DFT results

Q: What does r2SCAN+U+rVV10 give for Cr3SeI6Br (P3m1, no. 156)?
A: The layer net moment is 9 μB per formula unit, the layer thickness between outermost nuclei is 3.21 Å, the layer strain when freed is -0.2 %, the layer spacing in the crystal is 6.48 Å and the shortest contact between layers is 3.98 Å.